Task: estimate the ωB97M-V//r2SCAN+rVV10 result for the reaction [C4H9S]* + HfCp2Cl2 → Cl* + [C4H9S]Hf(C5H5)2Cl (HfCp2Cl2 = dichlorobis(cyclopentadienyl)hafnium) at a full inhibitor layer of butanethiol (bound by BuSH + OH* → C4H9S* + H2O; 3.3 per nm²) on amorphous HfO2 with 6.7 OH per nm² (1.19 nm² cell) (remark: not checked against measurements; one patch of a glass that a learned potential made; the separated products may be too high).
Answer: reaction energy (from the separated reactants to the separated products) 0.71 eV

Task: estimate the scalar-relativistic CCSD(T) result for an isolated pair of neutral Co and Au atoms (lowest electronic state found, relative to the separate atoms) (remark: not checked against measurements; less sure, as one determinant describes the pair poorly).
Answer: interaction energy (1.5 Å apart) 16.76 eV, interaction energy (1.6 Å apart) 10.01 eV, interaction energy (1.8 Å apart) 2.745 eV and interaction energy (2 Å apart) -0.354 eV

Task: estimate the RPBE result for the Σ13 (320)[001] symmetric tilt grain boundary in fluorite NiSi2 (remark: not checked against measurements; the cut leaves faces that lie above the crystal's plain ones).
Answer: work of separation 1.41 J/m²

Q: What does harmonic transition-state theory on r2SCAN+rVV10//rev-vdW-DF2 give for SiH3CH2CHCH2* ⟶ SiH2CH2CHCH2* + H* at the Si-terminated (011) facet of PtSi (lattice constants b < a < c) (remark: the same calculation in rev-vdW-DF2 missed its lab check on barriers; the saddle has no imaginary mode on a rigid slab; the barrier may be too low, as DFT didn't follow the whole path)?
A: The log10 of the forward rate constant in s⁻¹ (200 °C) is 8.0, the log10 of the forward rate constant in s⁻¹ (300 °C) is 8.6, the log10 of the forward rate constant in s⁻¹ (400 °C) is 9.0, the log10 of the backward rate constant in s⁻¹ (300 °C, per site at unit coverages) is -0.2 and the log10 of the reaction probability per collision from the gas (300 °C) is 0.0.